Simulation summary

gaseous GeH3(CF3), name: (trifluoromethyl)germane by ωB97X-D3(BJ) => central atom–ligand distance d(Ge–H) 1.527 Å, R_Ge–C 2.002 Å, ∠C–Ge–H 107 deg, H–Ge–H angle 112 deg
the gas-phase dissociative electron attachment e⁻ + SiMe3(OAc) → SiMe3 + OAc⁻ by ωB97M-V//ωB97X-D3(BJ) (remark: not checked against measurements) => thermochemical threshold at 0 K 2.18 eV
gas-phase silylation reaction SiH3N(CH3)2 + SiHCl3 → CH3N(CH3)SiH2SiCl3 + H2 by ωB97X-D3(BJ) => reacting Si-H bond length in reactant 1 1.49 Å, Mayer bond order of the reacting Si-H bond in the first reactant 0.95, Hirshfeld charge of Si in the first reactant 0.34 e, R_H–Si (reacting bond in reactant 2) 1.47 Å, MBO(H–Si) for the reacting bond in the second reactant 0.94
the aqueous cleavage of the Si-Cl bond of Si(SiH3)3-Cl (a cluster model of silicon after a halogen's etch) by water (helped by H3PO4), 3 further explicit waters, etchant at 1 mol/L, associative path by ωB97M-V/SMD//B3LYP-D4 (remark: this method missed its lab check) => relative Gibbs energy of the pre-reactive complex (25 °C, separated reactants as zero) 30.8 kJ/mol, Gibbs free energy of the first transition state (Si-O bond formation) relative to the separated reactants at 25 °C 35.8 kJ/mol, ΔG(separated reactants → intermediate adduct) at 25 °C 34.2 kJ/mol, Gibbs energy of the Si–Cl cleavage/H-transfer transition state TS2 at 25 °C relative to the reactants at infinite separation 35.3 kJ/mol, ΔG(separated reactants → product complex) at 25 °C 9.3 kJ/mol
dissociative electron capture by gaseous H3PO3 to give PO(OH)2⁻ and atomic hydrogen, parent molecule: phosphonic acid by ωB97M-V//ωB97X-D3(BJ) (remark: not checked against measurements) => thermochemical threshold at 0 K 1.47 eV
RhCl2 on Cl/Rh(211) at an Cl precoverage of 3.7 atoms/nm², 1.07 nm² cell by optB88-vdW//rev-vdW-DF2 (remark: the same calculation in rev-vdW-DF2 missed its lab check on clean surfaces) => formation energy (reference species: Rh(s), HCl(g), H2(g)) -1.98 eV, adsorption energy relative to that on the clean surface (positive = destabilized) 0.50 eV
orthorhombic ZrAu3 in Pmmn, orthorhombic, r2SCAN structure, axes a < c < b by r²SCAN + Boltzmann transport with a constant mean free path (remark: this method missed its lab check; the mean Hall coefficient's sign depends on the scattering that is assumed; the bands' parts of the mean Hall coefficient nearly cancel, so unequal scattering could change even its sign; so anisotropic that a polycrystal's value can lie far from the mean) => 295 K ordinary Hall coeff. (low field, B along a, − for electrons, + for holes) -0.643 ×10⁻¹⁰ m³/C, ordinary low-field Hall coefficient RH for B ∥ b at 295 K (negative for electrons) 0.453 ×10⁻¹⁰ m³/C, ordinary Hall coefficient R0 in the low-field limit (T = 295 K, H ∥ c, negative for electrons) 0.535 ×10⁻¹⁰ m³/C, low-field ordinary Hall constant at 295 K, averaged over field directions (positive if hole-like) 0.115 ×10⁻¹⁰ m³/C
hydroxylated monoclinic ZrO2(-111), with 4.5 bridging OH per nm², reaction O-H* + SiH2(NEt2)2 → O-SiH2(NEt2)* + HNEt2 (first ligand exchange), 1.33 nm² cell by RPBE//r²SCAN+rVV10 (remark: not checked against measurements; the by-product is still bonded) => reaction energy ΔE, separated reactants → adsorbed products (before desorption) 0.96 eV, product desorption energy -0.48 eV
F-terminated α-Al2O3(0001) (15.3 F/nm²), reaction AlCl* + F* + SiCl4(g) → AlCl2* + SiFCl3(g) at a top Al atom (originally bonded to 3 O and 3 F), 1.37 nm² cell by ωB97M-V//r²SCAN+rVV10 (remark: not checked against measurements; a state may be metastable) => ligand-uptake reaction energy 0.73 eV
a-InGaZnO4, Ga atom (with a share of the trapped electrons; neighbours O at 1.85, 1.88 and 1.90 Å; nearest metal In at 2.62 Å; 1.63 Å from the defect) at an O vacancy (charge 0; the missing O was bonded to 1 In, 1 Ga and 1 Zn; nearest metals In at 1.6 Å, Ga at 1.6 Å, Zn at 2.7 Å, Zn at 3.1 Å and Ga at 3.4 Å) by r2SCAN meta-GGA (remark: such values missed their lab check; a learned potential made the glass; the sign means little, as η is near 1) => ⁷¹Ga quadrupolar coupling constant C_Q 13.2 MHz, EFG asymmetry parameter η 0.98
rs-MgO (16-f.u. supercell, 2 Mg replaced with Be), one quasi-random cell, (001) film clamped to the lattice of NbN, space group P1, pseudocubic axes a ≤ b, single domain at 0 K and fixed strain by DFT-LDA (remark: the same calculation in r2SCAN+rVV10 missed its lab check; r2SCAN+rVV10 misses the rise in permittivity seen in real (Be,Mg)O films) => directionally averaged static relative permittivity εr 14.3, static dielectric constant perpendicular to the film 7.68, static dielectric constant along a 17.6, εb(0) 17.5, c-axis static dielectric constant 7.69
the aqueous equilibrium [Ru(NH3)4(H2O)2]²⁺ ⇌ [Ru(NH3)4(OH)(H2O)]⁺ + H⁺ by PBE0-D3(BJ)/SMD//B3LYP-D4 with 12 explicit outer waters (remark: the same calculation in ωB97M-V/SMD missed its lab check; the method's mean absolute error on like measurements is 2.2 log units) => acid dissociation constant (pKa) at 25 °C 6.6
cubic gallium antimonide in F-43m, cubic, glide on (111) with slip vector 1/6[11-2], in the glide set, with 2×10²⁰ free holes per cm³ by r2SCAN meta-GGA (remark: not checked against measurements) => γus (normal relaxation only) 1064 mJ/m², fraction of the full slip at which the generalized stacking fault energy peaks, relaxed only along the normal 0.5, maximum restoring stress, relaxation along the plane normal only 13.78 GPa, γ-surface energy at the full slip vector, atoms relaxed only perpendicular to the slip plane 46.1 mJ/m²
cyclo[C(C(C)(CH3))CHCHC(CH2)CHCH]* → cyclo[C(C(C)(CH3))CHCC(CH2)CHCH]* + H* on Ru(0001) by harmonic transition-state theory on rev-vdW-DF2 (remark: this method missed its lab check on barriers) => lg(k_fwd/s⁻¹) at 200 °C 5.5, lg(k_fwd/s⁻¹) at 300 °C 6.9, lg(k_fwd/s⁻¹) at 400 °C 7.9, log10 of the reverse rate constant in s⁻¹ at 300 °C, per site at unit coverages 8.1
F on O's site in amorphous In-Ga-Zn oxide (In:Ga:Zn = 1:1:4), at an O site originally bonded to Zn at 1.99 Å, Zn at 2.03 Å, Zn at 2.04 Å, Zn at 2.09 Å by HSE06 hybrid DFT (remark: a learned potential made the glass; not checked against measurements; one site in one model) => (+1/−1) thermodynamic transition level below the conduction band edge -0.71 eV
AlMe2Cl adsorbed on bare Ge(111), with adatoms and rest atoms (2×2), coverage 0.60 per nm², intact by HSE06-D3//r²SCAN+rVV10 (remark: the same calculation in r2SCAN+rVV10 missed its lab check) => E_ads (vs. ½ [AlMe2Cl]2) -0.59 eV